Calculated properties

With HSE06, we obtain for a nearest-neighbor In_Hf–v_O pair in baddeleyite-type HfO2 (lowest-energy configuration for each charge state) (remark: not checked against measurements) a lowest of the three principal elastic dipole components, charge -1, Fermi level pinned to the VBM (positive = lattice dilation) of 0.0 eV, a P_2 (principal elastic dipole components ordered P_1 ≤ P_2 ≤ P_3, positive = expansive), q = -1, E_F = E_VBM of 1.3 eV and a maximum principal elastic dipole, charge -1, E_F − E_VBM = 0 (positive for expansion) of 3.0 eV.

Calculations on the band of the N-C stretch of CH2 bonded to C and N (mixed with the rock of CH3 bonded to C; C-C stretch of CH3 bonded to C; the 3rd highest in wavenumber of 3 such; one mode per cell) at the reacting site before the step O-H* + O-Hf(NEtMe)3* → (O)2Hf(NEtMe)2* + HNEtMe (earlier: Hf(NEtMe)4 binds at O-H and loses NEtMe as HNEtMe) on amorphous SiO2 with 4.1 OH/nm² (lateral cell size 1.5 nm²) with rev-vdW-DF2 (remark: not checked against measurements; one small patch, and a learned potential made the glass) yield an absolute IR intensity A per cell (E-field perpendicular to the surface) of 0.0 km/mol.

Calculations on B_N in zinc-blende BN (charge +3, spin 1/2, about C1 symmetry, nucleus: N with 5 B at 1.58 to 1.71 Å, 1.7 Å from the atom with the most spin) with HSE06 (remark: this charge is never the stable one) yield a principal component of A(¹⁴N) with the smallest absolute value of 5.04 MHz, an intermediate-magnitude principal value of the ¹⁴N hyperfine tensor of 5.07 MHz, a principal ¹⁴N hyperfine coupling constant of largest magnitude of 12.1 MHz and a core polarisation term of the ¹⁴N isotropic HFCC of -1.74 MHz.

With HSE06, we obtain for a nearest-neighbor Te_As–v_Ga pair in CuAu-I ordered InGaAs2 (ordered alloy, lowest-energy configuration for each charge state) (remark: not checked against measurements) a CTL (-1/-2) referenced to the valence band edge, cell volume changed hydrostatically by -1.5% of 0.339 eV, a CTL (-1/-2) referenced to the valence band edge, cell volume changed hydrostatically by +1.5% of 0.372 eV, an ε(-1/-2) − E_VBM at -2% biaxial (001) strain of 0.243 eV, an ε(-1/-2) − E_VBM at +2% biaxial (001) strain of 0.426 eV, a (-1/-2) charge transition level above the VBM at -1% strain under uniaxial stress along [100] of the tetragonal cell, most favorable defect orientation of 0.295 eV and a (-1/-2) charge transition level above the VBM at +1% strain under uniaxial stress along [100] of the tetragonal cell, most favorable defect orientation of 0.350 eV.

With r²SCAN, we obtain for vacancy-assisted tin migration in Re [P63/mmc, #194] (substituting for Re, as a complex with a vacant Re site) (remark: not checked against measurements) a migration energy in the (001) plane of 2.00 eV, an E_m (3D), upper bound of 2.01 eV, an E_saddle,max (solute hops) − E_min (solute–vacancy pair) of 1.09 eV and an E_b(solute–vacancy), with E_b > 0 for attraction of 0.52 eV.

With r2SCAN on HSE06 geometries, we obtain for Nb on Zr's site next to interstitial F in monoclinic ZrO2 [P21/c] (charge +1, spin 1/2, about C1 symmetry, nucleus: Zr with 7 O at 2.05 to 2.28 Å, 3.03 Å from the atom with the most spin) (remark: a lower, rearranged state exists) a ⁹¹Zr quadrupole coupling constant C_Q of -21.5 MHz and a spin density integrated over the atom's Voronoi cell of -0.006 electrons.

With rev-vdW-DF2, we obtain for the band of the symmetric La-O stretch of OH bonded to Hf and two La (mixed with the skeletal bend at Hf bonded to three Cl and three O; one mode per cell) at the reacting site before the step O-HfCl3* + H2O → O-HfCl2(OH)* + HCl (earlier: HfCl4 binds at O-H and loses Cl as HCl) on hydroxylated (0001) surface of hexagonal La2O3 with 10.0 OH groups per square nanometer (lateral cell size 1.2 nm²) (remark: such values missed their lab check in r2SCAN+rVV10; one of several forms of this termination; less sure, as it couples to atoms that were held) a harmonic wavenumber of 304 1/cm.

Calculations on Al–acac bond scission in Al(acac)Cl2* yielding AlCl2* + acac* on Al-terminated NiAl(100) (acac: acetylacetonate) with r2SCAN+rVV10//rev-vdW-DF2 (remark: the same calculation in rev-vdW-DF2 missed its lab check; DFT didn't follow the whole path) yield an E_TS − E(gas-phase reactant) of -2.82 eV.

With r2SCAN-D4//ωB97X-D3(BJ), we obtain for the gas-phase silylation Cu(iPr-amd) + Si2Cl6 → Cu(SiCl3) + SiCl3N(C(CH3)(NCH(CH3)2))(CH(CH3)2) (iPr-amd: N,N'-diisopropylacetamidinate) (remark: not checked against measurements) a H(products) − H(reactants) at 298 K of -94.2 kJ/mol.

Calculations on an O atom (of a hydroxyl; neighbours Ga at 2.12 Å (which has 5 O), In at 2.15 Å (5 O), In at 2.27 Å (6 O); H at 0.975 Å; 0.97 Å from the defect) at interstitial H (charge -1; as a hydroxyl; nearest metals In at 2.4 Å, Ga at 2.5 Å, In at 2.8 Å, In at 2.8 Å and In at 3.2 Å) in amorphous In-Ga-Zn oxide (In:Ga:Zn = 2:1:1) with LAK ΔSCF on r2SCAN geometries (remark: a learned potential made the glass; it may ionize in a larger cell; metals trap two of the electrons, and in HSE06 such forms are almost never as stable as charge +1; includes a lasting rearrangement of the glass; without the cell's charged background, about 0.2 eV higher per unit of positive charge) yield an O 1s binding energy relative to the average for oxygen in the defect-free film of 1.62 eV.

Calculations on an In atom (neighbours O at 2.11, 2.14, 2.14, 2.19 and 2.35 Å; nearest metal In at 3.09 Å; 2.5 Å from the defect) at an O vacancy holding one H (charge 0; as H on metal; the missing O was bonded to 4 In; nearest metals In at 2.4 Å, In at 2.5 Å, In at 2.5 Å, In at 2.5 Å and In at 2.6 Å) in amorphous In2O3 (a-In2O3) with r²SCAN (remark: a learned potential made the glass; it may ionize in a larger cell; this form is never the stable one in HSE06) yield a l = 0 component of the spin population in the atom's PAW augmentation sphere of 0.016 electrons, a p-orbital spin population in the atom's PAW sphere of 0.019 electrons and a net spin of d character in the atom's projector augmented-wave sphere of 0.010 electrons.

With r²SCAN, we obtain for MgZnO2(Pmc21):Sb_Mg 12.5%, 2.6×10²¹ cm⁻³ (chemically ordered alloy, supercell of neutral dopants, lattice constants from undoped r2SCAN, m dopant site, SOC not included) (remark: not checked against measurements; the host is distorted throughout the cell; another form is close in energy, and other methods may prefer it; the conduction band edge is ill-defined) a dopant-induced shift of the lowest split conduction-band-edge level in the minority spin channel of -2.242 eV, a spectral weight of the lowest level of the split conduction band edge (minority spin) of 27 %, a ΔE on doping, 2nd-lowest split CBM level (minority spin) of 0.761 eV and a minority-spin spectral weight of the second-lowest CBM sublevel of 66 %.